With r2SCAN ΔSCF on r2SCAN+rVV10 geometries, we obtain for a Sb atom (in C6H18ClSb2Si2; bonded to 2 Si and Sb) of the adsorbed product of the step O-SbCl2* + Sb(SiMe3)3 → O-SbCl(Sb(SiMe3)2)* + SiMe3Cl (earlier: SbCl3 binds at O-H and loses Cl as HCl) on silanol-terminated SiO2 (α-cristobalite, (101) face) with 4.9 single ≡Si–OH sites per nm² (adsorption density 0.61 nm⁻²) (remark: not checked against measurements; the product may have lower forms; less sure, as electrons probably drifted into a level that the hole pulls down) a core-level Sb 3d5/2 binding-energy shift (relative to Sb bonded to 3 Si in gaseous Sb(SiMe3)3) of 0.29 eV and a final-state (screening) part of the Sb 3d5/2 shift (relative to Sb bonded to 3 Si in gaseous Sb(SiMe3)3) of -0.75 eV.
Calculations on a bilayer of GaSe-type Ga2SSe (S-Ga-Ga-Se from the bottom) on GaSe in AbbA AccA stacking (sites lettered from the bottom, anions in capitals, strained to a common lattice) with r2SCAN+rVV10 (remark: not checked against measurements) yield an energy difference from the AbbA BaaB stacking of 67.11 meV per unit cell, an interlayer distance between facing atomic planes of 3.906 Å and a potential step ΔV (upper minus lower vacuum) of 236.4 mV.
Calculations on Y at the bcc Mo Σ3(110) twist grain boundary (Mo-site substitution at the loosest site, GB area per solute 0.84 nm²) with DFT (r2SCAN) (remark: this method missed its lab check) yield a segregation energy relative to a substitutional site in bulk Mo (negative = favorable segregation) of -0.05 eV.
Calculations on the aqueous oxidation of the Ge-Si bond of Ge(OH)2-Si on an edge of a ten-atom cage cut from silicon and capped with H, as on a (100) face, with Si elsewhere (a cluster model of SiGe) by H2O2 (3 further explicit waters, etchant at 1 mol/L, multistep oxidation) with B3LYP-D4/C-PCM (remark: this method missed its lab check; ωB97M-V's barriers for Ge and SiGe are far above those from measured etch rates) yield a Gibbs energy change at 25 °C on going from the structure at the foot of the ωB97M-V barrier to the one at its top of 64.6 kJ mol⁻¹.